Computed values

r²SCAN+U run on MnHfV2O6 (P1) finished: ⟨q_Bader⟩(Mn) = 1.54 e, ⟨q_Bader⟩(Hf) = 2.66 e, ⟨q_Bader⟩(V) = 1.95 e, ⟨q_Bader⟩(O) = -1.35 e
DFT-r2SCAN run on MnPdPt2 intermetallic (P4/mmm, #123) finished: ⟨q_Bader⟩(Mn) = 1.08 e, ⟨q_Bader⟩(Pd) = -0.11 e, ⟨q_Bader⟩(Pt) = -0.48 e
DFT-r2SCAN run on K2MgNpO6 (potassium magnesium neptunium oxide) (Fm-3m, #225) finished: ⟨q_Bader⟩(K) = 0.85 e, ⟨q_Bader⟩(Mg) = 1.77 e, ⟨q_Bader⟩(Np) = 2.90 e, ⟨q_Bader⟩(O) = -1.06 e
r²SCAN+rVV10 run on C15H11ClLiN3O4 (P-1, #2) finished: ⟨q_Bader⟩(Li) = 0.91 e, ⟨q_Bader⟩(C) = 0.21 e, ⟨q_Bader⟩(O) = -1.07 e, ⟨q_Bader⟩(N) = -1.32 e, ⟨q_Bader⟩(H) = 0.08 e, ⟨q_Bader⟩(Cl) = 3.34 e
r²SCAN+rVV10 run on La8Sb4AsTe3 (R-3m) finished: ⟨q_Bader⟩(La) = 1.58 e, ⟨q_Bader⟩(Sb) = -1.67 e, ⟨q_Bader⟩(As) = -1.77 e, ⟨q_Bader⟩(Te) = -1.38 e
DFT-r2SCAN run on MgZr2Ti intermetallic (P4/mmm, #123) finished: ⟨q_Bader⟩(Mg) = 1.02 e, ⟨q_Bader⟩(Zr) = -0.68 e, ⟨q_Bader⟩(Ti) = 0.34 e
r²SCAN+U run on perovskite manganese metastannate (Pnma, #62) finished: ⟨q_Bader⟩(Mn) = 1.53 e, ⟨q_Bader⟩(Sn) = 2.58 e, ⟨q_Bader⟩(O) = -1.37 e
r²SCAN+rVV10 run on La2Ga2Te (lanthanum gallium telluride) (R-3m, #166) finished: ⟨q_Bader⟩(La) = 1.49 e, ⟨q_Bader⟩(Ga) = -0.84 e, ⟨q_Bader⟩(Te) = -1.31 e
DFT-r2SCAN run on LaYPdPt (Amm2) finished: ⟨q_Bader⟩(La) = 1.42 e, ⟨q_Bader⟩(Y) = 1.71 e, ⟨q_Bader⟩(Pd) = -1.36 e, ⟨q_Bader⟩(Pt) = -1.77 e
DFT-r2SCAN run on NiRhGe (Pnma) finished: ⟨q_Bader⟩(Ni) = -0.03 e, ⟨q_Bader⟩(Rh) = -0.27 e, ⟨q_Bader⟩(Ge) = 0.30 e
r²SCAN+U run on YCrGeO5 (Pbam, #55) finished: ⟨q_Bader⟩(Y) = 2.29 e, ⟨q_Bader⟩(Cr) = 1.87 e, ⟨q_Bader⟩(Ge) = 2.49 e, ⟨q_Bader⟩(O) = -1.33 e
DFT-r2SCAN run on Ca(SCN)2 (calcium thiocyanate) (C2/c, #15) finished: ⟨q_Bader⟩(Ca) = 1.64 e, ⟨q_Bader⟩(C) = 0.53 e, ⟨q_Bader⟩(N) = -1.50 e, ⟨q_Bader⟩(S) = 0.15 e
DFT-r2SCAN run on Sc2MgPd4Al (P4/mmm) finished: ⟨q_Bader⟩(Sc) = 1.64 e, ⟨q_Bader⟩(Mg) = 1.56 e, ⟨q_Bader⟩(Pd) = -1.53 e, ⟨q_Bader⟩(Al) = 1.29 e
DFT-r2SCAN run on CrRh6Ga5 intermetallic (Cmmm, #65) finished: ⟨q_Bader⟩(Cr) = 0.95 e, ⟨q_Bader⟩(Rh) = -0.69 e, ⟨q_Bader⟩(Ga) = 0.64 e
DFT-r2SCAN run on CaNbNi10 intermetallic (Pmmm, #47) finished: ⟨q_Bader⟩(Ca) = 1.35 e, ⟨q_Bader⟩(Nb) = 1.42 e, ⟨q_Bader⟩(Ni) = -0.28 e
DFT-r2SCAN run on K2Al2As2O7 (P-3m1) finished: ⟨q_Bader⟩(K) = 0.87 e, ⟨q_Bader⟩(Al) = 2.57 e, ⟨q_Bader⟩(As) = 1.76 e, ⟨q_Bader⟩(O) = -1.49 e
DFT-r2SCAN run on Sc2HfPt3 (Immm) finished: ⟨q_Bader⟩(Sc) = 1.68 e, ⟨q_Bader⟩(Hf) = 1.85 e, ⟨q_Bader⟩(Pt) = -1.74 e
DFT-r2SCAN run on Nb2RhPt (I4/mmm) finished: ⟨q_Bader⟩(Nb) = 1.09 e, ⟨q_Bader⟩(Rh) = -0.82 e, ⟨q_Bader⟩(Pt) = -1.35 e
DFT-r2SCAN run on Ta2Mn3Fe intermetallic (R-3m, #166) finished: ⟨q_Bader⟩(Ta) = 0.76 e, ⟨q_Bader⟩(Mn) = -0.31 e, ⟨q_Bader⟩(Fe) = -0.60 e
DFT-r2SCAN run on CaAgAl intermetallic (Pnma, #62) finished: ⟨q_Bader⟩(Ca) = 1.36 e, ⟨q_Bader⟩(Ag) = -1.72 e, ⟨q_Bader⟩(Al) = 0.36 e
DFT-r2SCAN run on Sc4SnS2 (Cmcm) finished: ⟨q_Bader⟩(Sc) = 1.36 e, ⟨q_Bader⟩(Sn) = -1.95 e, ⟨q_Bader⟩(S) = -1.74 e
r²SCAN+U run on La2MgVO6 (lanthanum magnesium vanadium oxide) (P2_1/c, #14) finished: ⟨q_Bader⟩(La) = 2.15 e, ⟨q_Bader⟩(Mg) = 1.75 e, ⟨q_Bader⟩(V) = 2.20 e, ⟨q_Bader⟩(O) = -1.37 e
DFT-r2SCAN run on Mn2Co2RhPtAl2 (P-4m2, #115) finished: ⟨q_Bader⟩(Mn) = 0.72 e, ⟨q_Bader⟩(Co) = -0.54 e, ⟨q_Bader⟩(Rh) = -1.97 e, ⟨q_Bader⟩(Pt) = -2.29 e, ⟨q_Bader⟩(Al) = 1.95 e
DFT-r2SCAN run on ScPd5Ge (P4/mmm) finished: ⟨q_Bader⟩(Sc) = 1.67 e, ⟨q_Bader⟩(Pd) = -0.43 e, ⟨q_Bader⟩(Ge) = 0.50 e